MgHf2O5 [Cmcm] by HSE06 => computed bandgap energy 6.56 eV
TaZn3(0001) [P63/mmc], 11.1 Å slab by HSE06 (remark: doubtful: it includes the strain energy of another functional's geometry) => surface energy σ 1.84 J m⁻²
CoS2Cl2 [C2/m] by r2SCAN+rVV10 => formation energy per atom -0.65 eV/atom
Y3AlC [Pm-3m], Zn substituting for Al, 1 in 8 by PBEsol => substitution energy 1.00 eV
GeMoSi3W [P4mm], with +0.75% equibiaxial strain applied parallel to (001) by PBEsol => a 3.249 angstrom, lattice constant c 7.895 angstrom
BaSr2Fe2SnO9 [P-3m1] by rMS-RPBEl => largest atomic spin magnetic moment 3.359 Bohr magnetons
CrRh2Co [I4/mmm], (100) surface, 3.7 Å film by PBEsol (remark: doubtful) => work function Φ 4.81 eV
Ba3V2O3S4 [P63], Nb substituting for V (3-fold site), 1 in 4 by PBEsol => average DOS within approximately ±0.4 eV of the Fermi level 0.262 states/eV per atom, spin polarization P close to the Fermi level 71.05 %, net spin magnetic moment per cell 3.501 Bohr magnetons, largest atomic spin magnetic moment 1.510 Bohr magnetons
Ni6TiZn [P4/mmm], neutral Ti vacancy (V_Ti), supercell of 32 atoms by r2SCAN => average DOS within approximately ±0.4 eV of the Fermi level 0.706 states/eV per atom, spin polarization P close to the Fermi level -56.80 %, net spin magnetic moment per cell 8.346 Bohr magnetons, largest atomic spin magnetic moment 0.514 Bohr magnetons
Mg5Sc3 [Cmmm], Zr at the Sc position (Zr_Sc) (14-fold site), on 1 of 12 sublattice sites by MACE-MPA-0 (machine-learned potential) => substitution energy 0.30 eV
CFe2Ge2LaY(010) [Cm], 8.0 Å slab by PET-OMat-S (machine-learned potential) => surface energy σ 1.62 J m⁻²
Al6BaPt [P4/mmm], neutral Pt vacancy (V_Pt), 32-atom supercell, referenced to the pure elements by HSE06 (remark: doubtful: it includes the strain energy of another functional's geometry) => formation energy 4.54 eV
B2GaMg2Rh5 [P4/mbm], Al at the B position (Al_B), on 1 of 8 sublattice sites by PET-MAD-S 1.6 (machine-learned potential) => substitution energy 0.88 eV
Mg3O4Zn [C2/m], neutral Zn vacancy (V_Zn), supercell of 32 atoms by DD-r2SCANH => computed largest energy gap near the Fermi level 3.638 eV, computed gap between the highest occupied and lowest unoccupied levels 1.452 eV, net spin magnetic moment per cell 2 Bohr magnetons, largest atomic spin magnetic moment 0.623 Bohr magnetons
S3SeVW [Imm2], neutral W vacancy (Vac_W), supercell of 24 atoms by r2SCAN => average DOS within approximately ±0.4 eV of the Fermi level 0.240 states/eV per atom, spin polarization P close to the Fermi level -13.92 %, net spin magnetic moment per cell 3.979 Bohr magnetons, largest atomic spin magnetic moment 1.022 Bohr magnetons
GeRu2SiY [I4mm] by PET-OMat-S (machine-learned potential) => elastic stiffness constant C44 62.02 GPa, Poisson's ratio (Voigt–Reuss–Hill average) 0.296, aggregate compressional wave velocity V_P 5.563 km s⁻¹, polycrystalline transverse sound velocity 2.994 km s⁻¹, Debye temperature from elastic wave velocities 384.7 K
BiO2Y2 [I4/mmm] by PBEsol => average DOS within approximately ±0.4 eV of the Fermi level 0.119 states/eV per atom
GeInN3Zn [P21], neutral Zn-on-Ge antisite defect (Zn_Ge), supercell of 36 atoms by LDA (remark: doubtful: the moment doesn't fit the electron count, so bands are partly filled on this k-mesh) => net spin magnetic moment per cell 1.232 Bohr magnetons, largest atomic spin magnetic moment 0.326 Bohr magnetons
Rh2V, (100) film, ≈10 Å thick, Rh → Cu substitution at the outermost Rh sites by PBEsol => ⟨d_NN⟩ 2.471 angstrom, thickness between the outermost atoms 9.365 angstrom, distance from a substituent to the closest unsubstituted atom of the slab 2.505 angstrom
N5Ti2VZr2 [R-3m], neutral vanadium vacancy (Vac_V), 40-atom supercell, referenced to the pure elements by HSE06 (remark: doubtful: it includes the strain energy of another functional's geometry) => formation energy 1.64 eV
As2CuY2 [P63/mmc] by PET-MAD-S 1.6 (machine-learned potential) (remark: without LO-TO splitting) => highest Γ-point phonon frequency 240 cm^-1
NiRb2Sb2, (100) film, ca. 7 Å thick, in the ordered crystal's own setting, outermost Sb sites occupied by As by PBEsol => ⟨d_NN⟩ 2.766 angstrom, thickness between the outermost atoms 5.596 angstrom, distance from a substituent to the closest unsubstituted atom of the slab 2.285 angstrom
Cl4Cs2I2Tc [I4/mmm] by MS1 => average DOS within approximately ±0.4 eV of the Fermi level 0.884 states/eV per atom
AgCaGaMg(110) [F-43m], 9.8 Å slab by r2SCAN+SOC (remark: doubtful) => average DOS within approximately ±0.2 eV of the Fermi level 0.347 states/eV per atom
AlNb3Ru4 [P4/mmm], neutral Al-on-Nb antisite defect (Al_Nb) (14-fold site), 32-atom supercell, referenced to the pure elements by vdW-DF3-opt2 (remark: doubtful: it includes the strain energy of another functional's geometry) => formation energy -1.59 eV
CGeSi6 [Amm2], neutral Si vacancy (V_Si) (next to 1 C), 64-atom supercell, referenced to the pure elements by HSE06 (remark: doubtful: it includes the strain energy of another functional's geometry) => formation energy 2.35 eV
Al3AuY4(110) [P4/mmm], 5.0 Å slab by TM => work function Φ 3.19 eV
C38-type manganese aluminum germanide, Si at the Mn position (Si_Mn), dopant: Si, 12.5% by PBEsol => a 3.864 angstrom, lattice constant c 5.833 angstrom, ⟨d_NN⟩ (dopant site, 12-fold coordination) 2.627 angstrom, ΔV/V (per-atom volumes) 0.927 %
TaC (tantalum carbide) [P63/mmc], neutral O interstitial (O_i), supercell of 36 atoms by PBEsol => average DOS within approximately ±0.4 eV of the Fermi level 0.396 states/eV per atom
K2SBr6 [Fm-3m] by PBEsol+D3(BJ) => effective mass of electrons 0.23 m₀
CoNi(001) [C2/m], 15.1 Å slab by vdW-DF-cx => net magnetization 1.17 μB/atom
As3Sr2Zn2 [C2/m], Cd at the Zn position (Cd_Zn) (site 1 of 2), on 1 of 12 sublattice sites by r2SCAN => a 16.32 angstrom, lattice parameter b 4.300 angstrom, lattice constant c 12.01 angstrom, ⟨d_NN⟩ (dopant site, 4-fold coordination) 2.699 angstrom, ΔV/V (per-atom volumes) 0.876 %